formula & space group & theory & avg. distance from Se to its 4 NNs [Å] & avg. distance from S to its 4 NNs [Å] \\
\hline
Hg$_{3}$ZnSeSTe$_{2}$ & Cm & DFT-PBEsol & 2.649 & 2.505 \\